{"compound": "rock-salt NaF", "space_group": "Fm-3m", "system": "at 2 GPa", "method": "HSEsol", "calculated bandgap energy [eV]": 8.78, "observed": "NaF (Fm-3m) at ambient pressure: band gap = 11.5 eV (approximate value)"}
{"compound": "monoclinic Ge₁₁Si", "space_group": "Cm, no. 8", "system": "-0.5% equibiaxial strain in (010)", "method": "PBE", "remark": "doubtful: the gap is so narrow that the bands may be crossed or inverted", "calculated bandgap energy [eV]": 0.14}
{"compound": "cubic KLaHfTiO₆", "space_group": "F4̄3m, no. 216", "method": "HSE03", "calculated bandgap energy [eV]": 3.58}
{"compound": "GaAl2Sb3", "space_group": "P3m1", "method": "PBEsol", "calculated bandgap energy [eV]": 0.50}
{"compound": "rhombohedral Mg₃Ag₄In", "space_group": "R3̄m, no. 166", "system": "+0.5% equibiaxial strain in (0001)", "method": "PBEsol", "calculated bandgap energy [eV]": 0.00}
{"compound": "monoclinic HfTiN₂", "space_group": "C2/m, no. 12", "method": "vdW-DF-cx", "calculated bandgap energy [eV]": 0.00}
{"compound": "GeSe", "system": "isolated sheet, uniaxially strained by +1.5% along a shortest lattice vector", "method": "HSE06", "calculated bandgap energy [eV]": 1.27}
{"compound": "wurtzite CdS", "space_group": "P63mc", "method": "PBE0@PBE", "calculated bandgap energy [eV]": 2.69, "observed": "band gap = 2.4 eV (greenockite)"}